Calculations on cesium uranate (Cs2UO4) in Cmmm, no. 65 (under uniaxial strain of +2% in the [100] direction) with HSE06 hybrid DFT yield a maximum first-shell Cs–neighbour separation r_max of 3.108 Å and a mean lateral strain ε_lat of -0.576 %. With r2SCAN meta-GGA, we obtain for Cs2NiRhS4 in P2/c, no. 13 (under uniaxial strain of -2% in the [010] direction) a maximum first-shell Cs–neighbour separation r_max of 3.709 Å and a mean lateral strain ε_lat of 0.483 %. With r2SCAN meta-GGA, we obtain for CsY5S8 in C2/m, no. 12 (biaxially strained by -3.6% in the (001) plane) a maximum first-shell Cs–neighbour separation r_max of 4.153 Å and an ε_⊥ (normal to the (001) plane) of 2.777 %. Calculations on CsYHgSe3 in Cmcm (+0.75% uniaxial strain along [010]) with HSE06 hybrid DFT yield a maximum first-shell Cs–neighbour separation r_max of 4.270 Å and a mean lateral strain ε_lat of -0.095 %. With r2SCAN meta-GGA, we obtain for Cs2AlGaC4O12 in P-1, no. 2 (under uniaxial strain of +1% in the [100] direction) a maximum first-shell Cs–neighbour separation r_max of 3.086 Å and a mean lateral strain ε_lat of -0.289 %. With HSE06 hybrid DFT, we obtain for CsO2Cl in Cmcm, no. 63 (biaxially strained by -3% in the (100) plane) a maximum first-shell Cs–neighbour separation r_max of 3.327 Å and an ε_⊥ (normal to the (100) plane) of 2.713 %. Calculations on Cs3Tl2GaO6 in C2/m, no. 12 (biaxially strained by +0.75% in the (010) plane) with HSE06 hybrid DFT yield a maximum first-shell Cs–neighbour separation r_max of 3.433 Å and an ε_⊥ (normal to the (010) plane) of -0.738 %. With HSE06 hybrid DFT, we obtain for Cs3NaTe4 in Immm (+0.8% uniaxial strain along [001]) a maximum first-shell Cs–neighbour separation r_max of 4.403 Å and a mean lateral strain ε_lat of -0.269 %. With r2SCAN meta-GGA, we obtain for Cs2Te3 in Cmc21 (+1% uniaxial strain along [100]) a maximum first-shell Cs–neighbour separation r_max of 4.144 Å and a mean lateral strain ε_lat of -0.273 %. Calculations on Cs4Ca4AsPSb2 in Aem2, no. 39 with r2SCAN meta-GGA yield a maximum first-shell Cs–neighbour separation r_max of 4.719 Å. With HSE06 hybrid DFT, we obtain for CsKMoOF5 in Imm2, no. 44 (biaxially strained by +2% in the (010) plane) a maximum first-shell Cs–neighbour separation r_max of 3.433 Å and an ε_⊥ (normal to the (010) plane) of -1.217 %. With r2SCAN meta-GGA, we obtain for Cs2Li2RhO4 in Immm a maximum first-shell Cs–neighbour separation r_max of 3.741 Å.